First-principles data

## InNb6Si in Pmna
linear response in r2SCAN results
electron-phonon mass enhancement parameter λ: 1.55

## InNi4O8 in R-3m
r2SCAN results
ΔE_f: -1.13 eV/atom

## LaAlN2 in I-42d
r2SCAN, for one domain at 0 K results
abs(d_33): 0.0 pC/N

## SrCu2As2 in I4/mmm
r2SCAN results
magnetic moment: 0.00 μB per atom